First-principles data

rVV10 gives a neutral vacancy on the tungsten sublattice (V_{W}) (site 1 of 2) in TaW2MoSe8 (Cm, no. 8) (supercell of 24 atoms) (remark: doubtful: the average over energy may be far from the value at the Fermi level itself, and can even change the other way) an electronic DOS in a window of about ±0.4 eV centered on the Fermi energy of 0.473 states/eV per atom.